DFT results

A surface Ir atom (bonded to 9 Ir, and to N of the adsorbate; 0.1 Å above the adsorbate-free surface's top heavy atom; one of 2 alike) beside intact adsorbed Sn(NMe2)4 on bare Ir(111) slab (coverage 0.98 per nm²) was studied in PBEsol ΔSCF on r²SCAN+rVV10 geometries (remark: its lab check passed, but had no case like this; partly dissociated, with a bond stretched by over 18%; at best metastable, as a reacted form is lower), where its core-level Ir 4f7/2 binding energy (from the Fermi level, calibrated to one measured line) equals 60.69 eV and its core-level Ir 4f7/2 binding-energy shift (relative to the substrate's own line) equals -0.11 eV.